First-principles data

MACE-MPA-0 (machine-learned potential) gives RuFeAl₂ (P4/mmm, tetragonal) (6 GPa) a mean atomic volume of 12 A^3/atom.